Computed values

When EuPdPb2 in Cmcm, orthorhombic is calculated with r²SCAN, the logarithmic derivative of the magnetic moment with respect to volume is 0.04 and the bulk modulus (K) is 56.6 GPa.